First-principles data

C on Si's site next to interstitial Na in alpha-quartz SiO2 (space group P3221) (charge 0, C1 symmetry, local vibrational mode: the 2nd highest of 2, in a phonon gap) was studied in HSE06 at r²SCAN's lattice (remark: its lab check passed, but had no case like this; may lie within the host's longitudinal optical band), where its harmonic wavenumber equals 902 cm-1.
Within r²SCAN+rVV10, the reaction SiH4(g) → SiH3* + H* (dissociative adsorption; SiH3 goes to the As atom and H to the Ga atom) at two bonded surface atoms (bare Ga and bare As) on clean GaAs (110) facet (1.35 nm² cell) is found to have a length of the new Si-As bond in the product of 2.34 Å and a length of the new H-Ga bond in the product of 1.55 Å.
A Ga atom (neighbours O at 1.82, 1.85 and 1.87 Å; H at 1.59 Å; nearest metal Zn at 3.03 Å; 1.59 Å from the defect) at an O vacancy holding one H (charge -1; as H on metal; the missing O was bonded to 1 In, 1 Ga and 2 Zn; nearest metals In at 1.9 Å, Ga at 1.9 Å, Zn at 2.4 Å, Zn at 2.4 Å and Zn at 3.4 Å) in In-Ga-Zn oxide (amorphous, 2:1:3 metal atomic ratio) was studied in DFT (r2SCAN) (remark: such values missed their lab check; a learned potential made the glass; it may ionize in a larger cell; metals trap two of the electrons, and in HSE06 such forms are almost never as stable as charge +1), where its quadrupole coupling C_Q of ⁷¹Ga equals 13.5 MHz and its field-gradient asymmetry η equals 0.66.
XeF$_2$ on clean α-Al$_2$O$_3$(0001) (coverage 0.73 per nm², intact) was studied in ωB97M-V//r²SCAN+rVV10 (remark: not checked against measurements; at best metastable, as a reacted form is lower in r2SCAN+rVV10), where its adsorption energy (negative if bound) equals -1.50 eV.
hydroxyl-terminated m-HfO$_2$ ($\bar{1}$11), 2.3 terminal plus 2.3 bridging OH per nm², at a HF coverage of 3.1 per nm² (1.31 nm² cell) was studied in r²SCAN+rVV10 (remark: from a provisional projection), where its mean ICOHP of the intact back bonds to O before the modification (surface Hf bonded to 1 F of the added atoms) equals -4.82 eV and its mean ICOHP of the intact back bonds to O after the modification (surface Hf bonded to 1 F of the added atoms) equals -4.32 eV.
Within HISS, interstitial O in loosely packed, low-density amorphous InGaZnO$_4$ (5.24 g/cm³) (at a site where it rests at charge 0 as a peroxide ion, with O bonded to Zn at 2.11 Å, In at 2.21 Å, and O bonded to Ga at 1.90 Å, In at 2.25 Å) (remark: a learned potential made the glass; not checked against measurements, and a related check on crystals missed; a single hole may be bound too weakly; one site in one model) is found to have a transition level below conduction band (0/-1) of 1.07 eV, a transition level below conduction band (-1/-2) of 1.58 eV, a transition level above valence band (0/-1) of 2.15 eV and a transition level above valence band (-1/-2) of 1.64 eV.
Within HSE06 on r²SCAN geometries, an O atom (bonded to 2 In and 1 Ga; 2.69 Å from the defect) at an O vacancy holding one H (charge -1; as H on metal; the missing O was bonded to 3 In and 1 Ga; nearest metals Ga at 1.6 Å, In at 2.3 Å, In at 2.6 Å, In at 3.0 Å and In at 3.6 Å) in amorphous In-Ga-O with In:Ga = 3:1 (remark: such values missed their lab check; a learned potential made the glass; it may ionize in a larger cell; metals trap two of the electrons, and in HSE06 such forms are almost never as stable as charge +1) is found to have a quadrupole coupling C_Q of ¹⁷O of 5.59 MHz.
An O atom (neighbours Ga at 1.84 Å (which has 5 O), Ga at 1.85 Å (4 O), Zn at 2.16 Å (5 O), Zn at 2.44 Å (5 O)) in In-Ga-Zn oxide (amorphous, 1:2:1 metal atomic ratio) (defect-free, quenched sample 1) was studied in HSE06 ΔSCF on r²SCAN geometries (remark: not checked against measurements; a learned potential made the glass), where its core-level O 1s binding-energy shift (relative to its element's mean in the defect-free film) equals -0.12 eV.
A carbon divacancy in 3C-SiC (3C polytype, charge +1, spin 1/2, about Cs symmetry, nucleus: Si with 4 C at 1.88 to 1.92 Å, 3.1 Å from the atom with the most spin, mean of 2 alike) was studied in hybrid DFT (HSE06), where its net spin on the atom (in its Voronoi cell) equals 0.005 electrons, its net s spin on the atom (in its PAW sphere) equals 0.001 electrons, its net p spin on the atom (in its PAW sphere) equals 0.002 electrons and its net d spin on the atom (in its PAW sphere) equals 0.001 electrons.
oxygen-deficient Mg-doped rutile TiO$_2$ (1 Ti-site Mg and 1 O vacancy in 8 f.u.) (lowest arrangement found, (110) film at 0% biaxial strain, space group Cm, the ideal rutile cell's axes a ≤ b) was studied in DFT-LDA (remark: not checked against measurements; for one orientation of the dopants; the cell is polar, so this may be a frozen ferroelectric's response; undoped rutile TiO2 comes out much too soft; includes local shifts around the defects), where its ionic polarization from formal charges equals 15.5 μC/cm².
Within scalar-relativistic PBE0, a free pair of neutral iridium and bismuth atoms (lowest electronic state found, relative to the separate atoms) (remark: not checked against measurements) is found to have an interaction energy (1 Å apart) of 386.0 eV and an interaction energy (1.1 Å apart) of 247.4 eV.
AlHMe2 adsorbed on Si(100)-(2×1), with one OH and one H on each dimer, and every OH on the same side of the row (coverage 0.85 per nm², intact) was studied in rev-vdW-DF2//r²SCAN+rVV10 (remark: not checked against measurements; counts from the monomer, though the vapour can be largely dimers), where its adsorption energy (negative if bound) equals -1.32 eV.